Relaxed structures from a DFT study of a Ge vacancy near the interface of SiO2 on relaxed Si0.25Ge0.75(001)

They can include metastable forms and reference structures, such as a clean host or a free molecule. Learned potentials proposed many of the starting structures, and made any amorphous part.

A periodic cell (Ge69H4O72Si66, charge +2), relaxed in r2SCAN:
211
Lattice="11.2212 0 0 0 11.2212 0 0.0683 0.5976 30.4881" pbc="T T T"
O 10.719 5.307 0.154
O 3.481 0.045 0.409
Ge 6.668 1.134 0.444
O 11.13 0.39 0.491
Ge 1.767 7.346 0.461
O 5.216 9.342 0.539
Si 4.855 4.835 0.708
Si 6.736 6.4 0.667
Si 10.084 10.378 0.782
Si 9.574 4.428 0.851
Si 0.736 1.665 1.16
Si 5.895 8.407 1.704
Si 2.73 0.474 1.832
Ge 5.734 2.931 1.891
Ge 2.971 5.766 1.915
Ge 0.174 8.636 1.877
Ge 8.355 0.207 1.99
Ge 8.363 5.791 2.338
Ge 9.97 1.795 2.992
Ge 1.442 4.112 2.971
Ge 4.36 7.268 3.245
Ge 1.635 10.026 3.239
Ge 4.238 1.63 3.304
Ge 7.113 9.824 3.273
Ge 10.016 7.252 3.376
Ge 7.061 4.193 3.547
Ge 0.112 0.242 4.578
Ge 0.212 5.639 4.6
Ge 5.66 11.308 4.647
Si 2.888 3.069 4.682
Si 2.987 8.639 4.694
Si 8.674 2.94 4.75
Ge 5.647 5.783 4.765
Si 8.568 8.6 4.757
Ge 7.169 1.512 6.005
Ge 1.523 1.629 6.036
Ge 1.545 7.181 5.991
Si 9.941 10.047 6.021
Si 4.248 4.377 6.101
Si 9.974 4.387 6.08
Ge 7.152 7.186 6.099
Si 4.295 9.988 6.108
Ge 5.728 2.966 7.444
Ge 0.114 8.608 7.436
Ge 2.905 0.173 7.49
Ge 0.105 2.986 7.508
Ge 8.558 5.749 7.504
Ge 2.898 5.779 7.519
Ge 5.705 8.6 7.502
Ge 8.554 11.361 7.505
Ge 4.296 1.603 8.91
Ge 9.909 1.591 8.928
Ge 7.13 4.343 8.914
Ge 1.501 4.372 8.939
Ge 4.282 7.208 8.926
Ge 9.906 7.224 8.904
Ge 1.512 9.977 8.922
Ge 7.122 9.984 8.924
Si 2.921 2.999 10.349
Ge 5.677 5.756 10.341
Si 8.501 8.599 10.34
Si 8.532 2.974 10.354
Ge 0.057 5.762 10.359
Si 2.907 8.59 10.357
Ge 0.086 11.374 10.373
Ge 5.702 11.392 10.362
Ge 1.517 1.622 11.745
Si 4.263 4.381 11.725
Si 9.873 4.354 11.73
Ge 1.496 7.172 11.725
Ge 7.083 7.204 11.72
Si 4.283 9.979 11.707
Si 9.857 9.973 11.696
Ge 7.13 1.614 11.754
Ge 5.698 3.064 13.148
Ge 8.47 5.744 13.124
Ge 11.216 8.55 13.085
Ge 2.948 11.386 13.131
Ge 0.066 3.019 13.191
Ge 2.866 5.721 13.19
Ge 5.626 8.585 13.17
Ge 8.529 11.367 13.168
Ge 1.425 9.967 14.407
Ge 4.369 1.613 14.553
Ge 9.881 1.609 14.616
Ge 9.857 7.104 14.558
Ge 4.17 7.2 14.62
Ge 7.121 9.932 14.567
Ge 1.47 4.357 14.716
Ge 7.041 4.482 14.657
Si 2.686 8.601 15.922
Si 2.905 2.867 16.02
Si 8.458 3.034 15.97
Si 8.515 8.533 15.955
Ge 0.111 11.346 15.953
Ge 5.787 11.383 15.992
Ge 5.6 5.925 16.131
Ge 11.253 5.822 16.153
Ge 3.808 10.372 17.028
Si 2.074 0.858 17.128
Si 10.316 9.525 17.131
Si 7.241 1.581 17.343
Si 4.288 4.292 17.345
Si 0.848 7.848 17.284
Ge 9.918 4.193 17.508
Si 7.064 7.389 17.48
H 10.943 3.137 17.944
O 8.463 0.94 18.261
O 3.338 5.126 18.431
O 7.753 6.238 18.384
O 6.492 8.505 18.545
H 4.026 10.009 18.491
Si 5.547 2.672 18.554
O 9.872 9.957 18.656
O 1.895 0.803 18.781
O 1.025 7.712 18.929
O 4.412 1.567 19.002
Si 8.876 5.477 19.264
Si 8.988 11.109 19.383
O 0.917 5.197 19.536
Si 2.958 1.59 19.728
Si 2.425 4.652 19.691
O 2.357 3.07 19.758
O 9.959 6.579 19.774
O 6.159 3.282 19.916
Si 0.343 6.653 19.96
Si 6.632 9.191 20.02
O 7.641 10.449 19.995
O 9.923 0.619 20.497
O 5.165 9.683 20.534
O 8.128 4.843 20.563
Si 6.651 4.335 21.023
O 2.995 5.166 21.093
O 5.577 5.539 21.102
O 7.195 8.144 21.137
O 3.133 1.05 21.22
O 3.918 7.557 21.449
O 0.717 6.972 21.487
Si 4.182 6.001 21.773
Si 4.384 9.054 21.826
Si 10.488 11.442 21.978
O 10.069 9.889 22.141
O 3.083 9.901 22.249
O 0.875 11.52 22.22
O 6.698 3.546 22.416
Si 2.483 11.406 22.417
Si 6.938 8.155 22.747
Si 0.419 6.689 23.048
O 5.518 8.923 23.006
O 9.73 1.139 23.072
O 6.885 6.622 23.251
O 10.959 5.247 23.35
O 4.095 5.71 23.365
O 10.515 7.714 23.536
Si 9.714 9.087 23.493
O 8.114 8.894 23.561
O 2.98 0.713 23.863
Si 6.402 3.121 23.944
O 1.782 6.846 23.901
O 4.993 2.368 24.162
O 7.523 2.033 24.333
Si 9.118 1.84 24.395
O 9.78 3.289 24.548
Si 3.106 6.199 24.563
Si 10.076 4.853 24.654
Si 7.138 5.96 24.712
O 6.451 4.493 24.82
O 10.221 9.909 24.757
O 8.732 5.736 24.854
Si 3.948 1.419 24.952
O 3.879 7.327 25.431
O 2.717 4.954 25.516
O 9.401 0.955 25.721
O 6.506 7.015 25.791
O 3.021 2.362 25.892
O 10.974 5.107 25.977
Si 10.234 10.839 26.042
O 4.7 11.585 25.953
Si 5.112 7.579 26.449
O 0.549 11.234 26.361
Si 3.119 3.813 26.583
O 5.095 9.145 26.89
O 4.614 4.1 27.13
Si 4.44 10.601 27.226
O 9.637 9.998 27.303
O 2.839 10.531 27.446
Si 10.729 5.066 27.555
Si 1.395 11.16 27.732
O 4.911 6.678 27.79
O 2.205 3.817 27.914
O 9.236 5.613 27.902
O 10.9 3.559 28.162
Si 5.206 5.139 28.199
O 0.577 6.083 28.248
O 6.787 4.787 28.262
O 1.384 1.399 28.414
Si 1.095 2.954 28.703
Si 10.309 9.626 28.721
O 0.636 10.122 28.728
O 5.006 11.16 28.671
Si 8.053 5.461 28.97
O 10.326 8.06 29.118
Si 0.234 6.964 29.561
H 7.395 2.286 29.674
O 4.559 4.939 29.671
O 7.554 6.861 29.67
O 9.508 10.433 29.874
O 8.616 4.5 30.194
O 1.125 3.191 30.324
H 2.785 8.959 30.324
Si 5.006 11.372 30.29

A periodic cell (Ge69H4O72Si66, charge -1, net moment 1 μB), relaxed in r2SCAN:
211
Lattice="11.2212 0 0 0 11.2212 0 0.0683 0.5976 30.4881" pbc="T T T"
O 10.666 5.153 0.205
O 3.419 0.121 0.392
O 11.181 0.271 0.401
Ge 6.622 1.196 0.407
Ge 1.697 7.325 0.546
O 5.137 9.431 0.586
Si 4.826 4.9 0.745
Si 6.679 6.505 0.673
Si 10.056 10.361 0.806
Si 9.467 4.331 0.979
Si 0.697 1.56 1.14
Si 5.904 8.496 1.7
Ge 8.394 0.39 1.927
Si 2.708 0.51 1.862
Ge 5.724 2.989 1.881
Ge 0.133 8.654 1.932
Ge 2.968 5.81 1.972
Ge 8.321 5.9 2.263
Ge 9.973 2.348 2.472
Ge 1.407 4.198 3.067
Ge 7.163 9.955 3.246
Ge 4.232 1.68 3.312
Ge 4.407 7.308 3.271
Ge 1.647 10.036 3.265
Ge 9.953 7.284 3.413
Ge 7.091 4.271 3.516
Ge 5.677 0.147 4.622
Ge 0.127 0.204 4.643
Si 8.774 3.009 4.618
Ge 0.194 5.733 4.63
Si 2.878 3.106 4.688
Si 3.021 8.664 4.71
Ge 5.654 5.796 4.781
Si 8.567 8.684 4.757
Ge 7.261 1.557 5.936
Ge 1.567 7.221 6.024
Ge 1.539 1.632 6.052
Si 4.27 4.383 6.12
Si 10.002 4.413 6.079
Ge 7.163 7.226 6.086
Si 4.33 10.031 6.107
Si 9.971 10.037 6.09
Ge 5.788 2.989 7.396
Ge 2.935 0.196 7.491
Ge 8.57 0.173 7.484
Ge 0.124 3.007 7.494
Ge 2.915 5.797 7.506
Ge 8.567 5.779 7.478
Ge 0.137 8.613 7.468
Ge 5.72 8.63 7.491
Ge 4.354 1.619 8.897
Ge 9.928 1.612 8.929
Ge 1.525 4.384 8.943
Ge 7.154 4.366 8.909
Ge 4.3 7.23 8.925
Ge 9.929 7.218 8.923
Ge 1.541 9.998 8.936
Ge 7.147 10.004 8.923
Si 2.956 3.015 10.314
Si 8.552 2.997 10.33
Ge 0.074 5.758 10.348
Ge 5.691 5.773 10.313
Si 2.929 8.609 10.349
Si 8.519 8.613 10.316
Ge 5.719 11.401 10.346
Ge 0.099 11.394 10.354
Ge 1.553 1.629 11.728
Ge 7.158 1.621 11.739
Si 4.286 4.391 11.714
Si 9.894 4.354 11.732
Ge 1.514 7.176 11.717
Ge 7.104 7.21 11.71
Si 4.311 9.986 11.71
Si 9.88 9.977 11.689
Ge 5.717 3.068 13.113
Ge 8.489 5.749 13.101
Ge 11.233 8.554 13.059
Ge 2.963 11.392 13.113
Ge 8.547 11.372 13.139
Ge 0.09 3.018 13.164
Ge 2.884 5.727 13.164
Ge 5.651 8.587 13.151
Ge 1.44 9.963 14.398
Ge 4.39 1.623 14.534
Ge 9.873 7.113 14.545
Ge 9.901 1.608 14.594
Ge 7.057 4.479 14.633
Ge 4.188 7.2 14.604
Ge 7.142 9.938 14.555
Ge 1.487 4.359 14.694
Si 8.465 3.023 15.945
Si 8.532 8.537 15.947
Si 2.697 8.593 15.911
Ge 0.121 11.346 15.937
Si 2.914 2.869 16
Ge 5.803 11.389 15.968
Ge 0.051 5.827 16.131
Ge 5.614 5.919 16.105
Ge 3.821 10.374 16.999
Si 2.084 0.856 17.101
Si 10.334 9.528 17.126
Si 7.247 1.579 17.33
Si 4.301 4.286 17.321
Si 0.86 7.842 17.283
Ge 9.918 4.196 17.471
Si 7.07 7.382 17.452
H 10.933 3.145 17.947
O 8.45 0.941 18.29
O 3.357 5.109 18.437
O 7.747 6.248 18.397
Si 5.554 2.673 18.529
O 6.487 8.494 18.534
H 4.031 10.027 18.47
O 9.893 9.966 18.663
O 1.907 0.789 18.767
O 1.025 7.695 18.945
O 4.427 1.563 19
Si 8.873 5.458 19.24
Si 8.988 11.098 19.385
O 0.924 5.17 19.528
Si 2.969 1.573 19.707
Si 2.433 4.63 19.678
O 2.36 3.049 19.768
O 9.957 6.55 19.78
O 6.136 3.284 19.913
Si 0.341 6.622 19.952
Si 6.631 9.166 20.005
O 7.655 10.414 20.009
O 9.904 0.609 20.526
O 5.168 9.668 20.534
O 8.121 4.833 20.552
Si 6.647 4.327 21.014
O 2.992 5.141 21.091
O 5.573 5.532 21.128
O 7.175 8.108 21.126
O 3.141 1.03 21.205
O 3.896 7.541 21.433
O 0.7 6.902 21.497
Si 4.165 5.988 21.772
Si 4.375 9.034 21.812
Si 10.488 11.435 21.996
O 3.08 9.889 22.244
O 10.081 9.88 22.171
O 0.878 11.515 22.212
O 6.707 3.53 22.408
Si 2.487 11.398 22.405
Si 6.922 8.123 22.734
O 5.499 8.884 22.998
O 9.753 1.13 23.11
Si 0.386 6.644 23.058
O 6.895 6.597 23.257
O 10.948 5.202 23.414
O 4.06 5.715 23.367
O 10.458 7.664 23.502
O 8.086 8.893 23.535
Si 9.689 9.055 23.496
O 2.975 0.708 23.851
Si 6.402 3.106 23.934
O 1.745 6.848 23.908
O 5.005 2.33 24.136
O 7.536 2.035 24.333
Si 9.124 1.808 24.442
O 9.803 3.244 24.646
Si 3.079 6.214 24.571
Si 10.07 4.821 24.732
Si 7.117 5.94 24.727
O 6.416 4.478 24.811
O 10.176 9.825 24.795
Si 3.938 1.42 24.949
O 8.706 5.687 24.878
O 3.859 7.362 25.401
O 2.698 4.982 25.538
O 9.347 0.869 25.739
O 3.017 2.4 25.846
O 6.474 7.011 25.778
O 10.944 5.118 26.05
O 4.665 11.592 25.964
Si 10.187 10.757 26.085
Si 5.083 7.592 26.444
O 0.502 11.167 26.36
Si 3.096 3.825 26.599
O 5.085 9.161 26.871
O 4.58 4.116 27.158
Si 4.403 10.601 27.244
O 9.605 9.91 27.341
O 2.799 10.486 27.41
Si 10.689 5.045 27.641
Si 1.353 11.104 27.737
O 4.846 6.693 27.765
O 2.162 3.782 27.902
O 9.194 5.585 27.958
O 10.867 3.51 28.174
Si 5.167 5.168 28.232
O 6.747 4.843 28.252
O 0.545 6.038 28.338
O 1.361 1.363 28.358
Si 1.067 2.908 28.715
O 0.602 10.061 28.721
O 4.941 11.17 28.677
Si 10.279 9.547 28.779
Si 7.999 5.486 29.039
O 10.297 7.989 29.187
H 7.257 2.341 29.587
O 4.513 5.003 29.692
Si 0.171 6.865 29.698
O 7.489 6.915 29.657
O 9.472 10.375 29.9
O 8.487 4.512 30.248
O 1.134 3.115 30.321
H 2.669 8.915 30.304
Si 4.951 11.444 30.31

A periodic cell (Ge69H4O72Si66, charge +2), relaxed in r2SCAN:
211
Lattice="11.2212 0 0 0 11.2212 0 0.0683 0.5976 30.4881" pbc="T T T"
O 10.723 5.155 0.271
O 3.471 0.103 0.383
O 11.192 0.241 0.382
Ge 6.645 1.208 0.373
Ge 1.693 7.347 0.479
O 5.193 9.422 0.549
Si 4.877 4.876 0.713
Si 6.718 6.495 0.654
Si 10.071 10.324 0.756
Si 9.493 4.329 0.971
Si 0.729 1.524 1.063
Si 5.951 8.506 1.671
Si 2.745 0.505 1.823
Ge 8.421 0.372 1.859
Ge 5.758 2.986 1.88
Ge 3.032 5.882 1.874
Ge 0.15 8.645 1.902
Ge 8.332 5.877 2.269
Ge 9.959 2.307 2.467
Ge 1.653 10.045 3.217
Ge 7.178 9.984 3.235
Ge 4.261 1.668 3.281
Ge 4.445 7.345 3.284
Ge 1.721 4.583 3.445
Ge 9.931 7.32 3.371
Ge 7.089 4.275 3.528
Ge 5.686 0.15 4.625
Si 8.755 2.981 4.638
Ge 0.218 0.168 4.71
Ge 0.065 5.812 4.722
Si 3.015 8.677 4.71
Si 8.556 8.7 4.745
Si 2.969 3.039 4.768
Ge 5.667 5.817 4.798
Ge 7.25 1.548 5.962
Ge 1.533 1.654 6.106
Si 9.963 4.374 6.121
Ge 1.612 7.242 6.062
Ge 7.173 7.248 6.1
Si 4.338 10.034 6.107
Si 9.947 10.051 6.085
Si 4.317 4.422 6.173
Ge 5.795 2.982 7.435
Ge 2.948 0.171 7.523
Ge 8.565 0.172 7.512
Ge 0.118 3.018 7.547
Ge 8.55 5.783 7.502
Ge 0.133 8.627 7.488
Ge 5.719 8.633 7.511
Ge 2.917 5.792 7.552
Ge 4.348 1.628 8.922
Ge 7.15 4.378 8.94
Ge 4.31 7.24 8.95
Ge 9.918 7.223 8.935
Ge 7.139 10.008 8.945
Ge 9.925 1.603 8.956
Ge 1.52 4.394 8.982
Ge 1.544 9.997 8.961
Si 2.95 3.015 10.341
Si 8.545 2.996 10.348
Ge 5.687 5.774 10.345
Si 8.509 8.611 10.335
Ge 0.071 5.774 10.373
Si 2.925 8.601 10.375
Ge 0.093 11.391 10.384
Ge 5.715 11.4 10.37
Si 4.283 4.39 11.737
Si 9.886 4.361 11.746
Ge 1.511 7.18 11.745
Ge 7.103 7.212 11.734
Si 4.307 9.985 11.728
Si 9.874 9.97 11.707
Ge 1.556 1.626 11.752
Ge 7.153 1.628 11.76
Ge 5.714 3.068 13.136
Ge 8.482 5.744 13.121
Ge 11.225 8.551 13.082
Ge 2.962 11.389 13.135
Ge 0.081 3.018 13.176
Ge 2.881 5.722 13.183
Ge 5.644 8.585 13.17
Ge 8.541 11.371 13.153
Ge 1.437 9.961 14.412
Ge 4.391 1.617 14.552
Ge 9.896 1.608 14.608
Ge 9.87 7.104 14.562
Ge 4.186 7.194 14.622
Ge 7.138 9.937 14.567
Ge 1.488 4.357 14.711
Ge 7.055 4.478 14.654
Si 8.527 8.532 15.949
Si 2.696 8.59 15.917
Ge 0.116 11.342 15.944
Si 2.914 2.862 16.009
Si 8.468 3.026 15.959
Ge 5.801 11.386 15.982
Ge 0.044 5.815 16.145
Ge 5.612 5.911 16.119
Ge 3.821 10.368 17.008
Si 2.081 0.849 17.107
Si 10.326 9.523 17.131
Si 7.249 1.578 17.341
Si 4.299 4.281 17.336
Si 0.86 7.838 17.287
Ge 9.928 4.183 17.493
Si 7.072 7.378 17.462
H 10.951 3.124 17.928
O 8.462 0.929 18.265
O 3.349 5.115 18.423
O 7.764 6.232 18.369
Si 5.55 2.66 18.549
O 6.489 8.488 18.528
H 4.038 10.011 18.473
O 9.886 9.957 18.657
O 1.901 0.777 18.76
O 1.025 7.691 18.935
O 4.418 1.545 18.982
Si 8.877 5.459 19.25
Si 8.985 11.095 19.385
O 0.923 5.17 19.513
Si 2.963 1.566 19.706
O 2.361 3.044 19.727
Si 2.43 4.627 19.672
O 9.961 6.553 19.772
O 6.134 3.264 19.927
Si 0.346 6.619 19.955
Si 6.627 9.165 20.006
O 7.642 10.42 19.988
O 9.902 0.607 20.514
O 8.12 4.823 20.542
O 5.161 9.661 20.52
Si 6.651 4.315 21.024
O 2.997 5.123 21.083
O 5.577 5.519 21.125
O 7.181 8.11 21.12
O 3.133 1.029 21.2
O 3.894 7.53 21.407
O 0.716 6.898 21.492
Si 4.166 5.982 21.761
Si 4.368 9.023 21.8
Si 10.483 11.423 21.986
O 10.075 9.866 22.145
O 3.073 9.877 22.226
O 0.871 11.505 22.202
O 6.732 3.521 22.414
Si 2.478 11.384 22.393
Si 6.922 8.121 22.73
O 5.491 8.868 22.987
O 9.74 1.107 23.103
Si 0.389 6.638 23.052
O 6.906 6.593 23.249
O 10.961 5.187 23.397
O 4.061 5.722 23.357
O 10.44 7.641 23.479
O 8.082 8.896 23.534
Si 9.687 9.042 23.472
O 2.97 0.693 23.84
Si 6.411 3.095 23.936
O 1.739 6.848 23.917
O 5.011 2.317 24.125
Si 9.131 1.791 24.438
O 7.544 2.033 24.359
O 9.831 3.218 24.646
Si 3.081 6.214 24.559
Si 10.079 4.798 24.704
Si 7.127 5.924 24.712
O 6.407 4.471 24.809
O 10.207 9.808 24.766
Si 3.942 1.403 24.922
O 8.712 5.654 24.875
O 3.863 7.348 25.413
O 2.711 4.973 25.526
O 9.368 0.849 25.738
O 3.028 2.376 25.841
O 6.491 6.989 25.781
O 4.66 11.568 25.942
O 10.957 5.106 26.03
Si 10.206 10.733 26.053
Si 5.102 7.577 26.43
O 0.521 11.133 26.366
Si 3.109 3.809 26.566
O 5.106 9.142 26.879
O 4.586 4.096 27.159
Si 4.42 10.582 27.214
O 9.623 9.872 27.314
O 2.823 10.461 27.455
Si 10.699 5.011 27.605
Si 1.368 11.073 27.734
O 4.875 6.687 27.772
O 2.171 3.766 27.878
O 9.213 5.566 27.957
O 10.868 3.481 28.163
Si 5.173 5.158 28.209
O 6.75 4.807 28.292
O 0.549 5.99 28.349
O 1.369 1.33 28.379
O 4.983 11.176 28.648
Si 1.08 2.886 28.667
Si 10.286 9.515 28.742
O 0.608 10.036 28.736
Si 8.017 5.466 29.02
O 10.3 7.963 29.202
H 7.303 2.387 29.585
O 4.517 5.001 29.689
Si 0.17 6.833 29.675
O 7.524 6.899 29.66
O 9.466 10.334 29.881
O 1.15 3.112 30.294
O 8.525 4.51 30.253
H 2.717 8.922 30.294
Si 4.99 11.428 30.259

A periodic cell (Ge69H4O72Si66, charge -4), relaxed in r2SCAN:
211
Lattice="11.2212 0 0 0 11.2212 0 0.0683 0.5976 30.4881" pbc="T T T"
O 3.357 0.054 0.426
O 10.918 0.718 0.413
Ge 1.72 7.41 0.515
Ge 6.594 1.137 0.567
O 5.14 9.316 0.59
Si 9.877 4.055 0.696
Si 4.861 4.84 0.724
Si 6.808 6.334 0.723
Si 10.055 10.59 0.792
Si 0.329 2.146 1.159
Si 5.872 8.348 1.725
Si 2.489 0.637 1.787
Ge 2.923 5.744 1.88
Ge 0.118 8.76 1.872
Ge 5.659 2.943 1.954
Ge 8.316 0.212 2.1
Ge 8.547 5.506 2.162
Ge 1.351 4.091 2.988
Ge 4.131 1.578 3.288
Ge 9.983 1.678 3.263
Ge 4.334 7.205 3.261
Ge 9.924 7.21 3.275
Ge 7.056 9.774 3.304
Ge 1.609 10.082 3.267
Ge 7.108 4.164 3.536
Ge 0.116 5.657 4.56
Ge 5.588 11.28 4.625
Ge 0.026 0.108 4.692
Si 2.804 3.01 4.664
Ge 5.636 5.699 4.744
Si 8.521 8.523 4.734
Si 2.942 8.609 4.668
Si 8.591 2.877 4.835
Ge 1.499 7.138 5.983
Ge 7.079 1.459 6.055
Ge 1.458 1.564 6.066
Si 4.198 4.311 6.088
Si 9.917 4.365 6.094
Ge 7.105 7.125 6.1
Si 4.252 9.941 6.106
Si 9.883 9.916 6.093
Ge 5.641 2.914 7.454
Ge 0.055 2.963 7.495
Ge 2.859 5.739 7.466
Ge 8.51 5.715 7.518
Ge 0.062 8.519 7.463
Ge 5.665 8.557 7.477
Ge 2.861 11.347 7.493
Ge 8.484 11.291 7.481
Ge 4.244 1.546 8.949
Ge 9.844 1.539 8.902
Ge 1.473 4.336 8.938
Ge 7.077 4.295 8.924
Ge 4.239 7.157 8.905
Ge 1.47 9.919 8.935
Ge 7.08 9.923 8.937
Ge 9.866 7.162 8.959
Si 8.489 2.928 10.332
Si 2.871 2.966 10.347
Ge 5.628 5.717 10.323
Si 2.884 8.543 10.339
Si 8.457 8.56 10.347
Ge 0.024 11.341 10.335
Ge 0.029 5.711 10.363
Ge 5.665 11.338 10.36
Ge 1.46 1.576 11.724
Si 4.233 4.331 11.732
Si 9.829 4.314 11.723
Ge 1.479 7.137 11.729
Ge 7.045 7.157 11.721
Si 4.247 9.927 11.707
Si 9.833 9.935 11.699
Ge 7.096 1.567 11.759
Ge 5.67 3.031 13.141
Ge 8.43 5.7 13.117
Ge 11.188 8.515 13.069
Ge 2.911 11.366 13.067
Ge 0.029 2.986 13.16
Ge 2.854 5.691 13.177
Ge 5.605 8.555 13.16
Ge 8.514 11.343 13.155
Ge 1.401 9.95 14.393
Ge 4.325 1.568 14.539
Ge 9.867 1.591 14.619
Ge 9.823 7.078 14.563
Ge 4.155 7.176 14.624
Ge 7.101 9.916 14.577
Ge 1.455 4.318 14.692
Ge 6.998 4.441 14.686
Si 8.519 8.512 15.95
Si 2.654 8.574 15.912
Si 2.891 2.851 16.013
Si 8.416 2.996 15.962
Ge 0.095 11.327 15.966
Ge 5.781 11.387 15.997
Ge 11.235 5.808 16.123
Ge 5.596 5.913 16.134
Ge 3.786 10.359 17.01
Si 2.065 0.852 17.131
Si 10.314 9.485 17.113
Si 0.815 7.817 17.248
Si 4.279 4.266 17.313
Si 7.251 1.542 17.359
Ge 9.893 4.183 17.462
Si 7.051 7.425 17.469
H 10.879 3.144 18.03
O 8.527 1.008 18.329
O 3.338 5.122 18.44
Si 5.554 2.67 18.486
O 7.713 6.296 18.45
H 3.981 9.994 18.485
O 6.537 8.567 18.582
O 9.902 9.952 18.667
O 1.9 0.836 18.813
O 1.045 7.686 18.919
O 4.439 1.566 19.026
Si 8.874 5.48 19.215
Si 9.063 11.134 19.377
O 0.924 5.172 19.604
Si 2.99 1.601 19.73
Si 2.449 4.66 19.7
O 9.962 6.558 19.794
O 2.403 3.082 19.876
O 6.134 3.317 19.874
Si 0.346 6.648 19.938
Si 6.704 9.251 20.03
O 7.732 10.492 20.066
O 10.025 0.622 20.508
O 8.154 4.829 20.547
O 5.251 9.767 20.587
Si 6.664 4.347 20.962
O 3.022 5.229 21.098
O 5.624 5.585 21.084
O 3.179 1.041 21.232
O 7.245 8.189 21.157
O 3.986 7.611 21.414
O 0.714 7.019 21.473
Si 4.23 6.051 21.736
Si 4.454 9.094 21.833
Si 10.557 11.457 21.986
O 10.116 9.913 22.18
O 3.143 9.909 22.292
O 0.937 11.517 22.278
O 6.678 3.565 22.374
Si 2.55 11.418 22.439
Si 6.988 8.179 22.754
Si 0.452 6.725 23.028
O 5.564 8.933 23.036
O 9.807 1.18 23.071
O 6.947 6.643 23.243
O 10.985 5.287 23.339
O 4.163 5.793 23.339
Si 9.756 9.117 23.528
O 10.568 7.75 23.575
O 8.156 8.916 23.589
O 3.053 0.721 23.888
Si 6.439 3.152 23.906
O 1.828 6.88 23.864
O 5.058 2.366 24.171
O 7.585 2.08 24.272
Si 9.175 1.889 24.379
O 9.834 3.335 24.543
Si 3.159 6.252 24.534
Si 10.124 4.904 24.665
Si 7.172 5.991 24.711
O 6.493 4.519 24.787
O 10.241 9.947 24.791
O 8.764 5.767 24.854
Si 4.008 1.44 24.988
O 3.904 7.381 25.421
O 2.787 4.984 25.451
O 9.417 1.003 25.705
O 6.52 7.059 25.761
O 3.075 2.419 25.87
O 11.032 5.177 25.958
O 4.749 11.629 26.014
Si 10.258 10.899 26.068
O 0.571 11.309 26.345
Si 5.133 7.615 26.462
Si 3.195 3.876 26.56
O 5.106 9.182 26.899
O 4.698 4.153 27.07
O 9.65 10.092 27.325
Si 4.446 10.633 27.295
O 2.833 10.566 27.393
Si 10.792 5.181 27.558
Si 1.419 11.255 27.731
O 4.943 6.693 27.771
O 2.285 3.929 27.869
O 9.279 5.68 27.855
O 11.007 3.671 28.137
O 6.874 4.827 28.162
Si 5.296 5.154 28.195
O 0.62 6.267 28.156
O 1.477 1.518 28.32
Si 1.198 3.064 28.713
O 0.638 10.262 28.735
O 4.955 11.16 28.747
Si 10.316 9.743 28.774
Si 8.131 5.445 28.98
O 10.339 8.173 29.096
O 4.653 4.922 29.644
Si 0.237 7.047 29.555
H 7.294 2.218 29.747
O 7.564 6.82 29.664
O 9.499 10.58 29.87
O 8.699 4.391 30.067
O 1.319 3.288 30.285
H 2.76 8.976 30.326
Si 4.912 11.379 30.413
O 10.76 5.91 30.458
